Simulation summary

SevenNet-0 (machine-learned potential) run on LuSi₂NbO₈ [I4̄, no. 82], aluminum incorporated on the silicon sublattice (site 2 of 2), 1 out of 8 finished: substitution energy = 0.95 eV
r2SCAN+rVV10 run on Na₂CoSnO₄ [P2/m, no. 10], fluorine incorporated on the oxygen sublattice (3-fold site), 1 out of 16 (remark: doubtful: it includes the strain energy of another functional's geometry) finished: substitution energy = 0.15 eV
vdW-DF run on Ir₅Sn₇ [I4mm, no. 107], antimony incorporated on the tin sublattice (site 2 of 3), 1 out of 21 (remark: doubtful: it includes the strain energy of another functional's geometry) finished: substitution energy = 0.09 eV
PET-OMat-S (machine-learned potential) run on La₃Se₄ [I4̄3d, no. 220], iodine incorporated on the selenium sublattice, 1 out of 16 finished: substitution energy = 1.68 eV
r²SCAN run on hcp metallic silver, substitutional palladium atom, 1 out of 36 (remark: doubtful) finished: substitution energy = -0.21 eV
PBEsol run on ZnTa₂N₄ [I4₁/amd, no. 141], copper incorporated on the zinc sublattice, 1 out of 4 finished: substitution energy = 2.05 eV
HSE06 run on LaAlGeO₅ [C2/c, no. 15], fluorine incorporated on the oxygen sublattice (3-fold site), 1 out of 20 (remark: doubtful: it includes the strain energy of another functional's geometry) finished: substitution energy = 1.71 eV
PET-OMat-S (machine-learned potential) run on ordered In₀.₇₅Ga₀.₂₅Se [P6̄m2, no. 187], antimony incorporated on the selenium sublattice (site 1 of 4), 1 out of 24 (remark: doubtful: it includes the strain energy of another functional's geometry) finished: substitution energy = 1.44 eV
HSE06+D3(BJ) run on ordered Sn₀.₇₅Ge₀.₂₅S₀.₂₅Se₁.₇₅ [Cm, no. 8], phosphorus incorporated on the selenium sublattice (site 6 of 7), 1 out of 21 finished: substitution energy = 2.07 eV
PBEsol run on Ti₃Co₄Zn [R3̄m, no. 166], manganese incorporated on the titanium sublattice (14-fold site), 1 out of 12 finished: substitution energy = 0.94 eV
optPBE-vdW run on ScFeSi [P4/nmm, no. 129], cobalt incorporated on the iron sublattice, 1 out of 8 (remark: doubtful: it includes the strain energy of another functional's geometry) finished: substitution energy = -0.41 eV
r²SCAN run on Ba₃Zr₂TaO₉ [P3̄m1, no. 164], chlorine incorporated on the oxygen sublattice (next to 2 Zr), 1 out of 18 finished: substitution energy = 4.39 eV
r²SCAN run on cotunnite HfO2 [Pnma], Ag substituting for Hf, 1 in 8 finished: substitution energy = 13.08 eV
HSE06 run on ScAlN2 [C2/m], Si substituting for Al (site 3 of 3), 1 in 8 (remark: doubtful: it includes the strain energy of another functional's geometry) finished: substitution energy = 2.34 eV
PBEsol run on Zr₂ZnGa₃ [R3̄m, no. 166], yttrium incorporated on the zirconium sublattice, 1 out of 8 finished: substitution energy = 0.11 eV
PET-OMat-S (machine-learned potential) run on SrPdZnGe₂ [I4̄m2, no. 119], platinum incorporated on the palladium sublattice, 1 out of 5 finished: substitution energy = -0.12 eV
PBEsol run on TiSi [Cmmm], Zr substituting for Ti, 1 in 16 finished: substitution energy = 0.18 eV
HSE06 run on YMnPt₆ [P4/mmm, no. 123], palladium incorporated on the platinum sublattice (next to 8 Pt and 4 Y), 1 out of 24 (remark: doubtful: it includes the strain energy of another functional's geometry) finished: substitution energy = 0.10 eV
r²SCAN run on SrCaAg₃ [Cmcm, no. 63], sodium incorporated on the calcium sublattice, 1 out of 6 finished: substitution energy = 0.80 eV
PBEsol run on Cr₂TiNbN₄ [P1, no. 1], chlorine incorporated on the nitrogen sublattice (site 5 of 8), 1 out of 16 (remark: doubtful) finished: substitution energy = 3.08 eV
HSE06 run on In₄NP₂As [P1, no. 1], iron incorporated on the indium sublattice (site 3 of 4), 1 out of 16 (remark: doubtful: it includes the strain energy of another functional's geometry) finished: substitution energy = 0.97 eV
r²SCAN run on Sc₂Pt₄AlSi₃ [P4̄m2, no. 115], germanium incorporated on the silicon sublattice (8-fold site), 1 out of 12 finished: substitution energy = 0.50 eV
PBEsol run on Ba₃Au₄Cu₂ [C2/m, no. 12], lithium incorporated on the copper sublattice, 1 out of 6 finished: substitution energy = -0.37 eV
PBEsol run on Mg₃La₄Ag [P4/mmm, no. 123], indium incorporated on the silver sublattice, 1 out of 4 finished: substitution energy = -0.49 eV